Computed values

Ba2 Ga3 In4 Sn1 (space group P4̄m2, No. 115) was studied in r2SCAN, where its elastic constant C11 equals 60.1 GPa, its elastic constant C12 equals 41.7 GPa, its elastic constant C13 equals 29.0 GPa, its elastic constant C33 equals 80.1 GPa, its elastic constant C44 equals 33.5 GPa and its elastic constant C66 equals 23.6 GPa. Cr1 Ir1 Rh1 (space group I4mm, No. 107) was studied in r2SCAN, where its maximum ρλ over the transport axes equals 16.3 ×10⁻¹⁶ Ω m². Br6 Ge2 Mg1 (space group C2/m, No. 12) was studied in r²SCAN+rVV10, where its 4s orbital population per Ge atom (occupied states) equals 2.0, its occupied Ge 4s band center relative to the valence band maximum equals -6.13 eV, its 4p orbital population per Ge atom (occupied states) equals 1.6, its 4p orbital population per Br atom (occupied states) equals 5.4 and its occupied Br 4p band center relative to the valence band maximum equals -2.51 eV. C2 Ga1 Si1 Ti4 (space group P6̄m2, No. 187) was studied in r2SCAN, where its average volume per atom equals 13 A^3/atom.